- Ge_Si at the A-type CoSi2/Si(111) interface, 1.95×10¹⁴ per cm²: r²SCAN (remark: an idealized interface; this method failed its lab check) ΔΦ_Bn (doped − undoped) 0.00 eV
- Ge replacing Si at the interface between C49-TiSi2(010) and Si(001), 1.69×10¹⁴ per cm²: r²SCAN (remark: an idealized interface; this method failed its lab check) ΔΦ_Bn (doped − undoped) 0.01 eV
- F_i at the TiSi(010)/Si(110) interface, 1.59×10¹⁴ per cm²: r²SCAN (remark: another sort of site lies lower; an idealized interface; this method failed its lab check) ΔΦ_Bn (doped − undoped) 0.07 eV
- TiN(001)/Si(001) junction with Pt replacing Ti at the interface, 0.67×10¹⁴ per cm²: r²SCAN (remark: an idealized interface; this method failed its lab check) ΔΦ_Bn (doped − undoped) 0.06 eV
- Se substituting for Si at the MoSi2(001)/Si(110) interface, 1.59×10¹⁴ per cm²: r²SCAN (remark: an idealized interface; this method failed its lab check) ΔΦ_Bn (doped − undoped) -0.15 eV
- substitutional B on the Si site at the Ti3SiC2(0001)/4H-SiC(0001) interface, 0.76×10¹⁴ per cm²: r²SCAN (remark: an idealized interface; this method failed its lab check on Si and Ge) ΔΦ_Bn (doped − undoped) 0.00 eV
- C49-TiSi2(010)/Si(001):Y_Ti, interface site, 0.84×10¹⁴ per cm²: r²SCAN (remark: an idealized interface; this method failed its lab check) ΔΦ_Bn (doped − undoped) 0.00 eV
- Sb replacing Si at the interface between C49-TiSi2(021) and Si(110), 1.19×10¹⁴ per cm²: HSE (remark: an idealized interface; the same calculation in r2SCAN failed its lab check) ΔΦ_Bn (doped − undoped) -0.15 eV
- Sb substituting for Si at the HfSi2(010)/Si(001) interface, 0.42×10¹⁴ per cm²: r²SCAN (remark: an idealized interface; this method failed its lab check) ΔΦ_Bn (doped − undoped) -0.01 eV
- interfacial sulfur impurity on silicon lattice sites, NiSi(001) on Si(001), 1.12×10¹⁴ per cm²: HSE (remark: a nearly equal site gives another shift; an idealized interface; the same calculation in r2SCAN failed its lab check) ΔΦ_Bn (doped − undoped) -0.32 eV
- H as an interstitial at the interface of Pt(001) on GaAs(001), 1.56×10¹⁴ per cm²: HSE (remark: a coarse k-mesh; an idealized interface; the same calculation in r2SCAN failed its lab check on Si and Ge) ΔΦ_Bn (doped − undoped) 0.00 eV
- Ga in place of Si at the interface of ScSi(010) on Si(001), 1.69×10¹⁴ per cm²: r²SCAN (remark: the Fermi level reaches a band edge; a lone dopant may differ; an idealized interface; this method failed its lab check) ΔΦ_Bn (doped − undoped) 0.04 eV
- C49-TiSi2(021)/Si(110):Sc_Ti, interface site, 1.19×10¹⁴ per cm²: HSE (remark: an idealized interface; the same calculation in r2SCAN failed its lab check) ΔΦ_Bn (doped − undoped) -0.01 eV
- B substituting for Si at the WSi2(110)/Si(001) interface, 0.56×10¹⁴ per cm²: r²SCAN (remark: an idealized interface; this method failed its lab check) ΔΦ_Bn (doped − undoped) -0.02 eV
- In-for-Ge/Si substitution at the PtSi(110)/Si0.5Ge0.5(111) heterointerface, 1.25×10¹⁴ per cm²: HSE (remark: the Fermi level reaches a band edge; an idealized interface; the same calculation in r2SCAN failed its lab check) ΔΦ_Bn (doped − undoped) -0.01 eV
- In in place of Si at the interface of Y3Si5(0001) on Si(111), 1.3×10¹⁴ per cm²: r²SCAN (remark: a nearly equal site gives another shift; an idealized interface; this method failed its lab check) ΔΦ_Bn (doped − undoped) 0.20 eV
- O as an interstitial at the interface of ZrSi2(010) on Si(001), 0.42×10¹⁴ per cm²: r²SCAN (remark: an idealized interface; this method failed its lab check) ΔΦ_Bn (doped − undoped) -0.01 eV
- substitutional Pt on the Pd site at the Pd(001)/GaAs(001) interface, 1.56×10¹⁴ per cm²: HSE (remark: a coarse k-mesh; this method puts another site lower; an idealized interface; the same calculation in r2SCAN failed its lab check on Si and Ge) ΔΦ_Bn (doped − undoped) 0.03 eV
- O in an interstitial site at the interface between PtSi(110) and the Si0.5Ge0.5(111) substrate, 1.25×10¹⁴ per cm²: HSE (remark: another sort of site lies lower; the Fermi level reaches a band edge; an idealized interface; the same calculation in r2SCAN failed its lab check) ΔΦ_Bn (doped − undoped) -0.12 eV
- Y in place of Ti at the interface of Ti(0001) on 4H-SiC(0001), 0.76×10¹⁴ per cm²: r²SCAN (remark: an idealized interface; this method failed its lab check on Si and Ge) ΔΦ_Bn (doped − undoped) 0.01 eV
- Co in place of Ti at the interface of Ti5Si3(0001) on Si(111), 0.49×10¹⁴ per cm²: r²SCAN (remark: another sort of site lies lower; a nearly equal site gives another shift; an idealized interface; this method failed its lab check) ΔΦ_Bn (doped − undoped) -0.03 eV
- As in place of Si at the interface of PtSi(110) on Si(111), 1.3×10¹⁴ per cm²: r²SCAN (remark: a nearly equal site gives another shift; the Fermi level reaches a band edge; an idealized interface; this method failed its lab check) ΔΦ_Bn (doped − undoped) -0.36 eV
- Bi-for-Ge/Si substitution at the NiSi0.5Ge0.5(010)/Si0.5Ge0.5(001) heterointerface, 0.81×10¹⁴ per cm²: r²SCAN (remark: an idealized interface; this method failed its lab check) ΔΦ_Bn (doped − undoped) -0.09 eV
- interfacial gallium impurity on silicon lattice sites, NiSi(001) on Si(001), 1.12×10¹⁴ per cm²: HSE (remark: an idealized interface; the same calculation in r2SCAN failed its lab check) ΔΦ_Bn (doped − undoped) -0.07 eV
- CoSi2(001)/Si0.5Ge0.5(001) interface with As substituted for Ge or Si, 0.81×10¹⁴ per cm²: r²SCAN (remark: a nearly equal site gives another shift; an idealized interface; this method failed its lab check) ΔΦ_Bn (doped − undoped) -0.12 eV
- Al_Si at the A-type CoSi2/Si(111) interface, 1.95×10¹⁴ per cm²: HSE (remark: an idealized interface; the same calculation in r2SCAN failed its lab check) ΔΦ_Bn (doped − undoped) 0.02 eV
- interfacial antimony impurity on silicon lattice sites, NiSi2(001) on Si(001), 1.69×10¹⁴ per cm²: r²SCAN (remark: the Fermi level reaches a band edge; an idealized interface; this method failed its lab check) ΔΦ_Bn (doped − undoped) -0.26 eV
- Ge substituting for Si at the NiSi(212)/Si(001) interface, 1.69×10¹⁴ per cm²: HSE (remark: an idealized interface; the same calculation in r2SCAN failed its lab check) ΔΦ_Bn (doped − undoped) -0.01 eV
- Sb in place of Si at the interface of Ti5Si3(10-11) on Si(001), 0.56×10¹⁴ per cm²: r²SCAN (remark: an idealized interface; this method failed its lab check) ΔΦ_Bn (doped − undoped) 0.00 eV
- Al substituting for Si at the Y3Si5(0001)/Si(111) interface, 1.3×10¹⁴ per cm²: r²SCAN (remark: an idealized interface; this method failed its lab check) ΔΦ_Bn (doped − undoped) 0.24 eV
- Si→Ga substitution at the CoSi2/Si(111) interface (type B), 1.95×10¹⁴ per cm²: HSE (remark: an idealized interface; the same calculation in r2SCAN failed its lab check) ΔΦ_Bn (doped − undoped) 0.07 eV
- Sc substituting for Co at the CoSi2(001)/Si(001) interface with a half monolayer of Co, 1.69×10¹⁴ per cm²: HSE (remark: another sort of site lies lower; a lone dopant may differ; an idealized interface; the same calculation in r2SCAN failed its lab check) ΔΦ_Bn (doped − undoped) -0.52 eV